Computed values

OFR2 run on Au₂Ga (space group Fm3̄m, no. 225) finished: electronic density of states near the Fermi level (within about 0.2 eV) = 0.348 states/eV per atom, ⟨vF⟩ = 12.65 10⁵ m/s
PET-OMat-S (machine-learned potential) run on NiCu₃Al₃ (space group R3m, no. 160) (remark: without LO-TO splitting) finished: highest-frequency Γ mode without LO–TO splitting = 320 cm⁻¹
DFT-LDA run on Li₅PTe (space group P4/mmm, no. 123) finished: electron effective mass m* = 0.44 m_e
r2SCAN+rVV10 run on Nb₂SnReSe₈ (space group Cm, no. 8), +1.5% uniaxial strain along [010] finished: atomic volume = 22.9 Å^3/atom
SCAN run on C₄H₈N₂O₃ (space group P2₁, no. 4), at 3 GPa finished: electron effective mass m* = 2.65 m_e
DFT (PBEsol) run on NaLiTa2O6 (space group R3), R3 order with 50% unlike pairs finished: atomic volume = 12.2 Å^3/atom
HSE06 hybrid DFT run on Ca₂Pd₂Zn (space group Immm, no. 71), +1.8% shear strain between [010] and [100] finished: electronic density of states near the Fermi level (within about 0.2 eV) = 0.323 states/eV per atom, strain energy Es = 0.816 meV/atom, τ = 0.666 GPa
HSE06 hybrid DFT run on In₆AsP₅ (space group P31m, no. 157) finished: a-axis lattice constant = 7.256 angstrom, c lattice constant = 6.870 angstrom, mass density = 4.870 g/cm3, mean nearest-neighbour distance = 2.561 angstrom, distance from phosphorus to the closest atom in its first coordination shell = 2.547 angstrom, longest P bond length in the first coordination shell = 2.565 angstrom